| Compound | Symmetry | System | Functional | Remark | Result |
|---|---|---|---|---|---|
| monoclinic HfO₂ | P2₁/c, monoclinic | (Zr(Hf)–Oᵢ) defect complex, charge -1, spin 1/2, about C1 symmetry, nucleus: Hf with 8 O at 2.06 to 2.31 Å, 2.1 Å from the atom with the most spin | HSE06 hybrid DFT | this charge is never the stable one; the isotropic part lacks core polarization | ¹⁷⁷Hf principal hyperfine coupling constant (smallest in magnitude) -25.8 MHz; principal component of A(¹⁷⁷Hf) with the second-largest magnitude -26.3 MHz; ¹⁷⁷Hf A-tensor eigenvalue of largest magnitude -27.8 MHz |
| gas-phase abstraction Rh(MeCp)(chd) + NH2 → Rh(cyclo[C(CH2)CHCHCHCH])(chd) + NH3 | - | chd: 1,3-cyclohexadiene | PBE0-D3(BJ)//ωB97X-D3(BJ) | the same calculation in ωB97M-V missed its lab check on activation energies | enthalpy of activation at 298 K (doublet pathway, from separated reactants) 6.6 kJ mol⁻¹ |
| aqueous speciation reaction [Mn(C₆H₆O₇)(H₂O)₃] + H₂O = [Mn(C₆H₅O₇)(H₂O)₄]^- + H^+ | - | ligand, in any protonation state: citrate | LC-ωPBE-D3(BJ)/SMD//B3LYP-D4 with no outer waters and a literature proton hydration energy | the same calculation in ωB97M-V/SMD missed its lab check; the method's mean absolute error on like measurements is 4.1 log units | acid dissociation constant (pKa) at 25 °C 11.1 |
| a Si dangling bond (backed by two Si and one O) near the interface of HfO2/SiO2 on Si(001) (model 2) | - | 0.5 Å into the Si from interface 1, the upper (001) face of Si against SiO2, total charge -1, reaction: Si-H + H in a bond of the channel → bare Si + H2 | HISS + transition-state theory with a kT/h prefactor | one path at one site in one model; the bonds that change differ from those named; an end point may not be fully relaxed; the reactants have a lower arrangement; the same calculation in HSE06 missed its lab check | log10(k_forward [s⁻¹]), ZPE included, at 125 °C -3.3; log10(k_forward [s⁻¹]), ZPE included, at 400 °C 3.6 |
| rearranged form of fluorinated β-Ga2O3(010), with terminal F and bridging F | - | recoil ejection of GaF from the surface, kick along the outward normal to the group GaF as a whole with ligands that it shared with its neighbours, which has 2 Ga-O, 3 Ga-F and 1 F-Ga bonds to the surface and whose Ga lies 1.57 Å below the highest atom, 1.37 nm² cell at 0 K, one trajectory after a recoil of 14.49 eV | r2SCAN molecular dynamics | - | ΔE_pot at 112.87 fs 8.67 eV; ΔE_pot at 143.93 fs 8.68 eV; ΔE_pot at 164.51 fs 9.11 eV; ΔE_pot at 185.03 fs 8.37 eV; ΔE_pot at 211.72 fs 9.81 eV |
| hydroxylated hexagonal La2O3(0001), with 10.0 OH per nm² | - | surface O atom (bonded to H and 2 La, and to Ta of the adsorbate; donating an H bond to O; 0.1 Å above the adsorbate-free surface's top heavy atom) beside the adsorbed product of the step O-H* + Ta(NMe2)5 → O-Ta(NMe2)4* + HNMe2, coverage 0.83 per nm² | HSE06 ΔSCF on r2SCAN+rVV10 geometries | its lab check passed, but had no case like this; one of several forms of this termination; the surface is metastable, as it has a lower form; the product may have lower forms; a little less sure, as it converged slowly | BE(O 1s) relative to E_vac of the surface prior to adsorption (single-line experimental calibration) 534.63 eV |
| Aurivillius-phase SrBi₂Ta₂O₉ | Cmc2₁, orthorhombic | point defect As(Ta) | r2SCAN with HSE06 band edges | the host's gap is unsure | (2-/0) transition level above the valence band 3.13 eV; (2-/0) transition level below the conduction band 0.64 eV |
| β-Si₃N₄(0001) with NH₂ at 6.0 × 10¹⁴ cm⁻² and NH at 6.0 × 10¹⁴ cm⁻² | - | reaction N-H* + Cu(hfac)(vtms) → N-Cu(vtms)* + Hhfac (first ligand exchange; vtms = vinyltrimethylsilane), periodic cell with a 1.50 nm² cross section | r2SCAN+rVV10 | - | product bond length r(Cu–N) for the newly formed bond 1.81 Å |
| hexagonal HfB₂ | P6/mmm, hexagonal | Mo diffusing by the vacancy mechanism, Hf-site substitutional–vacancy pair, vacancy also on the Hf site | r2SCAN meta-GGA | - | Bader charge on Mo at the saddle point 0.82 e; μ(Mo) at the transition state 1.29 μ_B; defect relaxation volume in the saddle-point configuration 1.9 Å^3; minimum Mo-B distance at the transition state 2.15 Å; minimum Mo-Hf distance at the transition state 2.73 Å |
| gas-phase dissociation 4-MeOC6H4NH2 → C6H6NO (SMILES Nc1ccc([O])cc1) + CH3 | - | parent molecule: 4-methoxyaniline | CCSD(T)//ωB97X-D3(BJ) | not checked against measurements | D_0 2.45 eV |
| tetragonal Hf₀.₅Zr₀.₅O₂:La,P (P42/nmc, 9.38% La and 9.38% P relative to all cations) | - | fully relaxed Hf₁₃Zr₁₃La₃P₃O₆₄ supercell, one special quasi-random structure | r2SCAN meta-GGA | not checked against measurements; the tetragonal cell is distorted, and is tetragonal only on average | ε_∞ (mean) 4.61 |
| amorphous oxide with a metal composition of In:Ga:Zn = 1:1:2 | - | Ga atom (bonded to 4 O; 3.65 Å from the defect) at an O vacancy holding one H (charge -1; as H on metal; the missing O was bonded to 1 In, 1 Ga and 2 Zn; nearest metals In at 1.6 Å, Ga at 1.6 Å, Zn at 2.5 Å, Ga at 2.9 Å and Zn at 2.9 Å) | r2SCAN meta-GGA | not checked against measurements; a learned potential made the glass; metals trap two of the electrons, and in HSE06 such forms are almost never as stable as charge +1; without the cell's charged background, about 0.2 eV higher per unit of positive charge; with the core hole its sign may differ | initial-state Ga 1s binding energy relative to the average for gallium in the defect-free film -0.32 eV; defect-induced initial-state shift in the Ga 1s binding energy of the same atom 0.15 eV |